Simulation summary

| compound | symmetry | functional | D(E$_{F}$) [per eV per atom] |
|---|---|---|---|
| Ba$_{2}$ZnSi$_{3}$ | Fmmm | r²SCAN | 0.49 |